DFT results

At the DFT-PBEsol level, a neutral vacant O site (Va_{O}) (next to 1 Nb) in orthorhombic NbPb₂ScO₆ [Amm2] (30 atoms per supercell, pure elements as reference) (remark: doubtful: it includes the strain energy of another functional's geometry) shows an energy of formation of 5.1 eV.

At the PBE+D3(BJ) level, a neutral vacant Te site (Va_{Te}) (site 2 of 4) in orthorhombic HfGeTe₄ [Cmc2₁] (36 atoms per supercell, pure elements as reference) (remark: doubtful) shows an energy of formation of 0.8 eV.

At the MACE-MPA-0 (machine-learned potential) level, a neutral vacant Sb site (Va_{Sb}) in tetragonal FeTaSb [I-4m2] (-0.5% biaxial epitaxial strain on (001) (ordered-phase indexing), 24-atom simulation cell, elemental phases as reference) shows an energy of formation of 4.0 eV.

According to DFT (r2SCAN), a neutral Co self-interstitial (Coᵢ) in orthorhombic NiCoIrSi₆ [Imm2] (36 atoms per supercell, pure elements as reference) (remark: doubtful: it includes the strain energy of another functional's geometry) has an energy of formation of 0.3 eV.